{"compound": "NiCoTe2", "space_group": "P-3m1", "system": "(01-11) surface", "method": "r2SCAN", "vacuum work function [eV]": 4.80}
{"compound": "Cs2Zn3S4", "space_group": "Ibam", "system": "S vacancy", "method": "the study of a defect in DD-RSH-CAM (with r²SCAN's lattice and size correction)", "anion vacancy donor level below the conduction band minimum (DD-RSH-CAM) [eV]": 2.63, "DD-RSH-CAM acceptor ionisation energy of the defect, measured from the valence band edge [eV]": 4.31, "deepest defect level from the nearest band edge (DD-RSH-CAM) [eV]": 2.36}
{"compound": "cubic BiRu4Zr3", "space_group": "Im-3m, cubic", "method": "r²SCAN+rVV10", "theoretical density [g/cc]": 10.68, "energy above the convex hull of competing phases [meV/atom]": 98, "cohesive energy [eV atom⁻¹]": 6.35, "D(E_F) [per eV per atom]": 0.65}
{"compound": "Ag2HgGeSe2S2", "space_group": "C2", "method": "r²SCAN+rVV10", "G [GPa]": 13, "Young's modulus of elasticity [GPa]": 35}
{"compound": "Ti3BO", "space_group": "Pnma", "method": "r2SCAN", "G [GPa]": 149, "Young's modulus of elasticity [GPa]": 358}
{"compound": "monoclinic In4CdAg7", "space_group": "C2/m, monoclinic", "method": "r2SCAN", "theoretical density [g/cc]": 9.18, "energy above the convex hull of competing phases [meV/atom]": 27, "cohesive energy [eV atom⁻¹]": 2.60, "D(E_F) [per eV per atom]": 0.24}
{"compound": "Bi24O37", "space_group": "P1", "method": "HSE06", "calculated energy band gap [eV]": 2.31}
{"compound": "monoclinic TiZr2Hf2C3N2", "space_group": "C2/m, monoclinic", "method": "r2SCAN", "theoretical density [g/cc]": 9.06}
{"compound": "cubic NbTi3C4", "space_group": "Pm-3m, cubic", "method": "r2SCAN", "formation energy [eV atom⁻¹]": -0.90}
{"compound": "hexagonal manganese monogermanide (MnGe)", "space_group": "P6_3/mmc, hexagonal", "method": "r2SCAN", "G [GPa]": 40, "Young's modulus of elasticity [GPa]": 105}
{"compound": "rhombohedral TlFeCO6Se", "space_group": "R3, rhombohedral", "system": "(01-18) face", "method": "r²SCAN+U+rVV10", "remark": "may be polar", "surface energy per unit area [J/m²]": 0.56}
{"compound": "FrAt", "space_group": "Pm-3m", "method": "G0W0 from r²SCAN", "calculated G0W0 band gap [eV]": 4.71}